Q: What does HSE06 on r²SCAN geometries give for an O atom (bonded to 3 Ga; 3.32 Å from the defect) at an O vacancy (charge 0; the missing O was bonded to 1 In, 1 Ga and 2 Zn; nearest metals In at 1.7 Å, Zn at 1.9 Å, Zn at 2.1 Å, Ga at 2.6 Å and In at 3.3 Å) in InGaZnO₄ in the amorphous phase (remark: such values missed their lab check; a learned potential made the glass)?
A: The ¹⁷O quadrupolar coupling constant C_Q is 5.20 MHz.

Task: estimate the transition-state theory on ωB97M-V//r²SCAN+rVV10 result for the etch step (*O)3Si(OH) + FNO(g) → (*O)3SiF + OH(NO)(g) (FNO replacing OH) on α-cristobalite SiO2(101) with 4.9 single silanols per nm² (1.63 nm² cell) (remark: r2SCAN+rVV10 missed its lab check on barriers; a lower path may exist).
Answer: lg(r/s⁻¹) per free surface site at 25 °C, starting from the gas at a pressure of 1 Torr -5.8, lg(r/s⁻¹) per free surface site at 250 °C, starting from the gas at a pressure of 1 Torr -3.0, lg(r/s⁻¹) per free surface site at 600 °C, starting from the gas at a pressure of 1 Torr -1.3, log10 of the first-order rate constant in s⁻¹ for reaction of the adsorbed reactant at 25 °C -0.9, log10 of the first-order rate constant in s⁻¹ for reaction of the adsorbed reactant at 250 °C 4.5 and log10 of the first-order rate constant in s⁻¹ for reaction of the adsorbed reactant at 600 °C 7.4

Q: What does r²SCAN on r²SCAN+rVV10 geometries give for a surface O atom (bonded to O and 3 Hf; 2.2 Å below the adsorbate-free surface's top heavy atom; one of 2 alike) beside reacted ClF3 (split into ClF2 (on Hf) and F (on Hf)) on hydroxylated monoclinic HfO2(-111), with 2.3 terminal OH and 2.3 bridging OH per nm² (coverage 0.76 per nm²) (remark: other products may be lower)?
A: The ground-state Bader charge of O is -0.68 e and the peak-to-peak variation of the initial-state oxygen 1s shift among like atoms is 0.29 eV.

Task: estimate the r²SCAN on HSE06 geometries result for Zn on Si's site next to interstitial Cu in diamond cubic Si (Fd-3m) (charge +1, spin 1, about C3v symmetry, nucleus: Si with 4 Si at 2.35 to 2.37 Å, 2.35 Å from the atom with the most spin, mean of 6 alike) (remark: the ground state is unsure; probably depends on the cell's size).
Answer: site spin magnetisation (Voronoi-cell integration) 0.027 electrons

Task: estimate the LAK + Landauer transport result for Si at the Σ3 CSL twist boundary on the (110) plane of bcc Mo (substitutional (Mo replaced), solute loading 2.37 atoms per nm²) (remark: the same calculation in r2SCAN missed its lab check on pure metals' clean boundaries; may not be converged).
Answer: change in specific resistance relative to the clean grain boundary 0.212 fΩ m², resistance-area product 1.00 fΩ m², average electron reflection coefficient 52.7 % and G/A (Landauer) 0.5256 ×10¹⁵ S/m²

Q: What does PBEsol give for the band of the antisymmetric Si-N stretch of NH bonded to two Si (one mode per cell) on β-Si₃N₄(0001) with surface densities of 6.0 nm⁻² for OH and 6.0 nm⁻² for NH (lateral cell size 1.5 nm²)?
A: The avg. bond length (stretching bonds) is 1.731 Å.

Task: estimate the r²SCAN+rVV10 result for adsorbed Al cluster of size n = 6 on Ir(111) (most favorable lying-down configuration).
Answer: minimum Al-Al interatomic distance in the cluster 2.75 Å, shortest bond length to surface Ir 2.45 Å, Bader charge transfer from the cluster to the support (positive when the cluster loses electrons) 8.13 e, net Hirshfeld spin moment of the cluster 0.0 μ_B and adhesion energy from a single-point free-cluster reference at the supported geometry (positive if bound) 19.11 eV

Q: What does r2SCAN give for Vac_Zr in m-ZrO₂ (total spin moment of 0 μB in the -2 charge state and 1 μB in the -3 charge state, with a metastable structure in the -2 charge state) (remark: one charge is never the lowest (negative U); one vibration describes it poorly; the host also self-traps holes; from an extrapolated curve; such barriers missed their lab check, and real ones can be far lower)?
A: The classical barrier to hole trapping by the defect in charge state -3, from configuration-coordinate curves is 0.37 eV and the E_b (Marcus), hole capture, q = -3 is 0.47 eV.

Q: What does HSE06 on r²SCAN+rVV10 geometries give for polar orthorhombic (Pca21) HfO₂ with Sr on 3.12% of the cation sites and compensating vacancies on 1.56% of the O sites ((111) film under -1% biaxial strain, one quasirandom Hf₃₁SrO₆₃ supercell, lowest of the unconstrained polarization-reversal paths found, 32 f.u. reversed) (remark: not checked against measurements)?
A: The energy barrier to polarisation reversal, ΔE_b is 36.6 meV per formula unit.

Q: What does RPBE + dilute-defect thermodynamics give for Siᵢ in Ru₂Si (Pnma, orthorhombic) (near-⟨001⟩ Si-Ru split interstitial on the Ru site) (remark: not checked against measurements)?
A: The E_f^eff (300 °C, stoichiometric) is 2.81 eV, the Arrhenius formation energy at 300 °C in Ru-rich material (0.2 at.% excess Ru) is 3.48 eV and the Arrhenius formation energy at 300 °C in Si-rich material (0.2 at.% excess Si) is 2.14 eV.

Q: What does harmonic transition-state theory on rev-vdW-DF2 give for the reaction SiHF2* → SiF2* + H* on Si-terminated NiSi2(111) (remark: this method missed its lab check on barriers)?
A: The log10 k_f(200 °C) in s⁻¹ is 3.4, the log10 k_f(300 °C) in s⁻¹ is 4.9, the log10 k_f(400 °C) in s⁻¹ is 6.0 and the log10(k_rev/s⁻¹) at 300 °C, per site at unit coverages is 7.0.

Task: estimate the ωB97M-V/SMD//B3LYP-D4 with 12 explicit outer waters and a learned potential's vibrations result for the aqueous conversion of [In(C6H5O2)(H2O)5]²⁺ (octahedral, singlet, ligand bound by 1 phenolic O, protonated at phenolic O) to [In(C6H5O2)(H2O)4]²⁺ (octahedral, singlet, ligand bound by 1 phenolic O and 1 phenolic OH, protonated at coordinated phenolic O) (balanced by liquid water; ligand, in any protonation state: catecholate) (remark: not checked against measurements; unsure by about 10 kJ/mol).
Answer: standard Gibbs energy change (ΔG°, 25 °C) 2.0 kJ/mol

Task: estimate the HSE06-D3(BJ) result for the band of the rock of NH2 bonded to Al (mixed with the wag of NH2 bonded to Al; the higher in wavenumber of 2 such; one mode per cell) at the reacting site after the step N-H* + HfCl4 → N-HfCl3* + HCl on (10-10) face of AlN whose topmost Al atoms each carry one NH₂ and whose topmost N atoms each carry one H (lateral cell size 0.9 nm²) (remark: the product may have lower forms).
Answer: harmonic frequency ω 798 cm⁻¹

Task: estimate the r²SCAN+rVV10//rev-vdW-DF2 result for the reaction Ru(CH2CHCHCH2)(PhEt)(g) + 8/7 chd(g) → Ru(s) + PhEt(g) + 38/21 C6H6(g) + 15/7 H2(g) (PhEt: ethylbenzene, chd: 1,3-cyclohexadiene) (remark: this method missed its lab check, putting depositions too far uphill).
Answer: electronic energy of reaction -1.33 eV, reaction free energy at 200 °C with each gas at 1 bar -3.47 eV, reaction free energy at 300 °C with each gas at 1 bar -3.83 eV and reaction free energy at 400 °C with each gas at 1 bar -4.20 eV

Q: What does optB88-vdW//r²SCAN+rVV10 give for the reaction [CHO2]* + HfCp(NMe2)3 → NMe2* + [CHO2]Hf(C5H5)(NMe2)2* (HfCp(NMe2)3 = (cyclopentadienyl)tris(dimethylamido)hafnium) at a full inhibitor layer of HCOOH (bound by HCOOH → CHO2* + ½ H2; 7.4 per nm²), less one molecule per cell, on bare (110) face of tungsten (lateral cell area: 1.48 nm²) (remark: not checked against measurements)?
A: The energy of the adsorbed products relative to the separated reactants is -0.45 eV.

Q: What does HSE06 (partly with r²SCAN force constants) + T-matrix and Boltzmann transport give for Pt on C's site in 3C-SiC (F-43m) (charge +1, 1 unpaired electron, no free-carrier scattering, 1e20 defects/cm³) (remark: the same calculation in r2SCAN missed its lab check on dopants that give free carriers; the defect's scattering is probably a little low; leaves out scattering by the defect's spin or reorientation; from a small supercell, whose images affect the defect strongly)?
A: The average phonon-defect scattering rate at 2 THz is 13 ns⁻¹, the average phonon-defect scattering rate at 3 THz is 880 ns⁻¹, the average phonon-defect scattering rate at 4 THz is 70 ns⁻¹, the average phonon-defect scattering rate at 6 THz is 49 ns⁻¹, the average phonon-defect scattering rate at 8 THz is 110 ns⁻¹ and the average phonon-defect scattering rate at 12 THz is 130 ns⁻¹.